HSE06 on r2SCAN geometries predicts that an O atom (bonded to 1 In and 2 Ga; 3.08 Å from the defect) at an O vacancy holding one H (charge -1; as H on metal; the missing O was bonded to 3 In; nearest metals In at 1.6 Å, In at 2.1 Å, In at 2.2 Å, Ga at 2.9 Å and Ga at 3.5 Å) in a-InGaZnO4 cooled at a rate of 3 × 10¹² K/s (remark: such values missed their lab check; a learned potential made the glass; metals trap two of the electrons, and in HSE06 such forms are almost never as stable as charge +1) has a quadrupole coupling C_Q of ¹⁷O of 2.41 MHz.